Simulation summary

r²SCAN run on TiSi2 (titanium disilicide) (Fddd, orthorhombic), brittle cleavage parallel to the (101) crystallographic plane, C54, lattice parameters b < a < c, cleaved between adjacent Si planes spaced 1.03 Å apart (remark: not checked against measurements) finished: Griffith work of fracture after relaxation in a 1×1 in-plane cell (both fracture surfaces together) = 3.98 J/m^2, unrelaxed work of separation (both surfaces combined) = 4.28 J/m^2, maximum traction under rigid separation = 31.8 GPa, displacement jump at peak traction = 0.6 angstrom, unrelaxed cleavage energy per broken bond = 0.54 eV
harmonic free energies on rev-vdW-DF2 run on an adlayer of atomic F on Hf/N-terminated HfN(100), 1.03 nm² cell (remark: not checked against measurements; rough, and ignores reactions; a lower bound, as no denser layer was counted) finished: θeq at 200 °C and 10 Pa F2 = 19.5 per nm², θeq at 300 °C and 10 Pa F2 = 19.5 per nm², θeq at 400 °C and 10 Pa F2 = 19.5 per nm²
ωB97X-D3(BJ) run on gaseous PtOF2, name: difluorooxoplatinum finished: harmonic vibrational frequency of mode 1 of 6 (ascending order) = 129 cm-1, harmonic vibrational frequency of mode 2 of 6 (ascending order) = 177 cm-1, harmonic vibrational frequency of mode 3 of 6 (ascending order) = 213 cm-1, harmonic vibrational frequency of mode 4 of 6 (ascending order) = 628 cm-1, harmonic vibrational frequency of mode 5 of 6 (ascending order) = 645 cm-1, harmonic vibrational frequency of mode 6 of 6 (ascending order) = 917 cm-1
r2SCAN on HSE06 geometries run on Si2N2O (Cmc21), O on N's site, charge -2, spin 1/2, about C1 symmetry, nucleus: Si with 2 O at 1.66 to 1.78 Å and 2 N at 1.80 to 1.82 Å, with the most spin (remark: this charge is never the stable one; the isotropic part lacks core polarization) finished: ²⁹Si isotropic hf coupling (Axx + Ayy + Azz)/3 = -546 MHz, axial component b of the ²⁹Si hyperfine tensor (A∥ = a + 2b) = -28.9 MHz
PBE0-D3(BJ) run on gas-phase reaction GaBr3 + H2O → GaBr2(OH) + HBr (remark: not checked against measurements) finished: enthalpy of reaction at 298 K = 67.0 kJ/mol, ΔS_rxn at 298 K and 1 bar = 11 J/(mol K)
PBEsol on HSE06 geometries run on alpha-quartz SiO2 (P3221), P on Si's site, charge 0, spin 1/2, about C2 symmetry, nucleus: Si with 4 O at 1.60 to 1.63 Å, 3.06 Å from the atom with the most spin, mean of 2 alike (remark: this charge is never the stable one) finished: net unpaired spin inside the atomic Voronoi polyhedron = 0.002 electrons
rev-vdW-DF2 run on β-Si3N4(0001) with 6.0 NH2/nm² and 6.0 NH/nm², band of the bend of NH bonded to two Si (the 2nd highest in wavenumber of 3 such; one mode per cell) at the reacting site after the step N-H* + SiMe3Cl → N-SiMe2Cl* + CH4, slab model with a cell area of 1.5 nm² (remark: such values missed their lab check in r2SCAN+rVV10; the product may have lower forms) finished: harmonic frequency ω = 1192 cm-1
r2SCAN-D4/SMD//B3LYP-D4 with no outer waters run on aqueous conversion of [Cu(C3H4N2)(OH)(H2O)3]⁺ (square pyramidal, doublet, ligand bound by 1 ring N, protonated at ring N) to [Cu(C3H4N2)(OH)(H2O)4]⁺ (octahedral, doublet, ligand bound by 1 ring N, protonated at ring N), balanced by liquid water; ligand, in any protonation state: imidazole (remark: not checked against measurements) finished: Gibbs energy change under standard-state conditions at 25 °C = 6.7 kJ/mol
PBEsol on r2SCAN geometries run on single interstitial Mg atom in a-MgSiO3, charge state +2, averaged over cells (remark: not checked against measurements; a learned potential made the glass) finished: diffusion barrier for 10 Å of travel starting at the global-minimum site = 2.19 eV
rev-vdW-DF2//r2SCAN+rVV10 run on bare Mo(110), reaction [C5H7O2]* + Mo(CO)6 → [C5H7O2]Mo(CO)5* + CO at a full inhibitor layer of acetylacetone (enol) (bound by Hacac → C5H7O2* + ½ H2; 3.3 per nm²), 1.54 nm² cell (remark: not checked against measurements; an unconfirmed saddle) finished: transition-state energy referenced to the reactants at infinite separation = 1.91 eV, Ea from the adsorbed state = 2.28 eV
harmonic transition-state theory on RPBE//rev-vdW-DF2 run on loss of SiCl from cyclo[CH(SiCl)CHCHCHCH](a) to give Cp(a) + SiCl(a) on δ-phase Ni2Si (Ni-terminated (100) surface, cell edges b < a < c) finished: log10 of the forward rate constant in s⁻¹ at 200 °C = 7.0, log10 of the forward rate constant in s⁻¹ at 300 °C = 8.2, log10 of the forward rate constant in s⁻¹ at 400 °C = 9.0, log10 of the reverse rate coefficient in s⁻¹ per surface site at 300 °C, for unit coverages of the reacting species = 5.8
PW6B95-D3(BJ)//ωB97X-D3(BJ) run on insertion reaction SiF4 + SiH2 → SiH2FSiF3 in the gas phase finished: ΔH_rxn at 298 K = -191.8 kJ/mol
r2SCAN+rVV10 run on Li-Sc co-doped wurtzite ZnO with 25% Li and 25% Sc on the cation sites, zero pressure, one Zn24Li12Sc12O48 SQS (remark: not checked against measurements) finished: a = 3.399 angstrom, c-axis length = 4.635 angstrom
B2GP-PLYP-D3(BJ)//ωB97X-D3(BJ) run on gas-phase DEA channel AlH(OH2) + e⁻ → AlH⁻ + H2O (remark: not checked against measurements; a structure keeps a stray imaginary mode) finished: thermodynamic threshold (T = 0 K) = 0.23 eV
HSE06 + Boltzmann transport with a constant relaxation time run on La3Pd5Si (Imma, orthorhombic), DFT-r2SCAN optimised structure, a0 < c0 < b0 (remark: the same calculation in r2SCAN missed its lab check on Hall coefficients for a constant mean free path) finished: ordinary low-field Hall coefficient RH for B ∥ a at 295 K (negative for electrons) = -12.9 ×10⁻¹⁰ m³/C, ordinary low-field Hall coefficient RH for B ∥ b at 295 K (negative for electrons) = -9.88 ×10⁻¹⁰ m³/C, ordinary Hall coefficient R0 in the low-field limit (T = 295 K, H ∥ c, negative for electrons) = -8.43 ×10⁻¹⁰ m³/C, ordinary Hall effect (OHE) coefficient averaged over orientations at 295 K (weak field, negative for electrons) = -10.4 ×10⁻¹⁰ m³/C
HSE06-D3//r2SCAN+rVV10 run on TMA on Si(110) terminated by one H per top-layer Si atom, molecular adsorbate, areal density 0.80 nm⁻² (remark: not checked against measurements; counts from the monomer, though the vapour can be largely dimers) finished: adsorbate binding energy Eb (more negative = stronger binding) = -0.55 eV